| Formula | System | Functional | Remark | Energy of the heaped or upright form less the flat-lying form [eV] |
|---|---|---|---|---|
| adsorbed iridium cluster of 6 atoms on clean monoclinic HfO2(-111) | unreacted with the surface | r2SCAN+rVV10 | this method missed its lab check; rests on an intact structure that is metastable against reacting with the surface | 0.07 |
| clean Ta-terminated θ-TaN(0001) surface with an adsorbed W_4 cluster | unreacted with the surface | PBEsol | the same calculation in r2SCAN+rVV10 missed its lab check | 1.70 |